DFT (LDA) gives the Bi_{Ca} defect in a sheet of CaMgSbI (sublattice concentration 1/8) a theoretical widest gap in the density of states around EF of 0.913 eV and a theoretical occupied-unoccupied gap of 0.000 eV.
BEEF-vdW predicts that the (100) facet of La2AgCu (No. 31) (slab thickness = 7.0 Å) has a workfunction of 3.27 eV.
DFT-HSE06 gives the (010) facet of HgTl2SnI4 (No. 12) (slab thickness = 7.0 Å) an E_surf of 0.14 J m-2.
rVV10 gives the S_{Br} defect in ZrIBr2 (No. 63) (sublattice concentration 1/16) a ΔE_sub of -0.09 eV.
rMS-RPBEl gives a neutral Sc-on-Ru antisite in Sc4RuRh2Sn (R-3m) (32-atom cell) a N(E) within ~0.4 eV of EF of 0.594 states/eV per atom.
vdW-DF2 predicts that a (100) thin film of BaMnFeP2 (thickness of about 8 Å, with substitution of the outermost Mn by Co) has a total magnetic moment per atom of 0.32 μB per atom.
DFT-r2SCAN predicts that Hf2Ti2Al3 (No. 65) has a N(E) within ~0.4 eV of EF of 0.543 states/eV per atom.
DFT-PBEsol predicts that the neutral Ca_{i} defect in Ca5NbN4F2 (No. 38) (36 atoms per supercell) has a N(E) within ~0.4 eV of EF of 0.171 states/eV per atom.
DFT-r2SCAN gives the (11-20) surface of YScCS (R3m) (7.1 Å film) an E_vac − E_CBM of 2.56 eV.
DFT-r2SCAN gives SrY3Pd4 (No. 8) a formation energy per atom of -0.82 eV atom⁻¹.
r²SCAN+D3(BJ) gives the (110) surface of Cu2AlTeSe2 (Cmc21) (11.9 Å film) a theoretical electronic band gap of 0.00 eV.
r²SCAN+D3(BJ) gives MgCu2Zn3O6 (No. 157) a theoretical electronic band gap of 0.00 eV.